Computed values

Formula & Case & Functional & Remark & ¹⁷O C_Q [MHz] \\
\hline
InGaZnO$_{4}$ quenched into the amorphous state at 270 K ps⁻¹ & O atom (bonded to 1 In, 1 Ga and 2 Zn; 3.76 Å from the defect) at an O vacancy (charge +2; the missing O was bonded to 2 In and 1 Zn; nearest metals Zn at 2.0 Å, In at 2.5 Å, In at 2.6 Å, Zn at 2.8 Å and Zn at 3.0 Å) & HSE06 on r2SCAN geometries & such values missed their lab check; a learned potential made the glass; includes a lasting rearrangement of the glass; the sign means little, as η is near 1 & 3.21 \\